First-principles data

InRh2Pu2 (P4/mbm)
functional: TM
net spin moment: 1.96 μ_B/atom